Calculated properties

PbMg$_{7}$Hg$_{8}$O$_{16}$ in C2/m, no. 12 by r2SCANh, of the electrons alone, at long wavelengths => refractive index 2.200, birefringence 0.266
ScAlCO in P6$_{3}$mc, no. 186 by r2SCAN, of the electrons alone, at long wavelengths => refractive index 2.650, birefringence 0.400
Sr$_{7}$Cu$_{16}$FeO$_{24}$ in Cm, no. 8 by HSE06, on the structure from r2SCAN+U, of the electrons alone, at long wavelengths => refractive index 2.162, birefringence 0.582
Ba$_{3}$SrLa$_{8}$F$_{32}$ in P1, no. 1 by PBE0, of the electrons alone, at long wavelengths => refractive index 1.590, birefringence 0.011
ordered Hf$_{0.75}$Zr$_{0.25}$O$_{2}$ in P$\bar{1}$, no. 2 by r2SCAN, of the electrons alone, at long wavelengths => refractive index 2.149, birefringence 0.086
CaFe2O4-type BaHo$_{2}$O$_{4}$ by r2SCAN, of the electrons alone, at long wavelengths => refractive index 2.007, birefringence 0.030
Ca$_{7}$MgPt$_{24}$O$_{48}$ in Cmmm, no. 65 by r2SCAN, of the electrons alone, at long wavelengths => refractive index 3.300, birefringence 0.753
brookite TiO2 in Pbca by HSE06, of the electrons alone, at long wavelengths => refractive index 2.368, birefringence 0.096 [expt.: refractive index 2.7 (brookite), size of the birefringence 0.12 (brookite)]